Computed values

1. monoclinic ordered MoS1.5Te0.5 (Cm), atomically thin sheet, 2-layer-thick film: r2SCAN+D3(BJ) hole effective mass m_h* harmonically averaged over directions 1.968 mₑ
2. monoclinic Lu2TaNbO8 (P2): PBE hole effective mass m_h* harmonically averaged over directions 1.958 mₑ
3. H2CrO2 (Cmc21), sheet, 1 layer: rVV10 (remark: not the ground state; doubtful: the gap is so narrow that the bands may be inverted) hole effective mass m_h* harmonically averaged over directions 2.166 mₑ
4. monoclinic ordered Cs2Sb1.5P1.5 (Cm): LDA hole effective mass m_h* harmonically averaged over directions 0.488 mₑ